First-principles data

We ran HSE06 on a nickel-for-zinc substitution in ordered ZnSe0.25S0.75 (P-43m, #215) (atomically ordered alloy) (remark: this method missed its lab check) and found that its maximum stable charge state is 0.00 e and its lowest charge state that is stable is -1 e. We ran r2SCAN+rVV10 with HSE06 band edges on a manganese interstitial defect in ordered Ga0.5Al0.5Sb (P-4m2, #115) (atomically ordered alloy) (remark: a lower state may be missing; a further charge may be stable) and found that its maximum stable charge state is 2 e and its lowest charge state that is stable is 0.00 e. When a silicon interstitial defect in normal spinel magnesium aluminate is calculated with HSE06 (remark: a lower state may be missing; the guest may have taken a host atom's site; this method missed its lab check), the maximum stable charge state is 4 e. When Nb on Si's site in Si2CN4 (Aea2) is calculated with HSE06 (remark: a further charge may be stable; this method missed its lab check), the maximum stable charge state is 1 e.